monoclinic CoGe: calculated and measured properties

### Density
| source | value | notes |
|---|---|---|
| r2SCAN | 8.425 g/cm³ | calculated |
| PBE | 8.159 g/cm³ | calculated |
| LDA | 8.753 g/cm³ | calculated |
| PBEsol | 8.515 g/cm³ | calculated |
| measured | 8.24 g/cm³ | Ni3Sn4 type, pycnometric |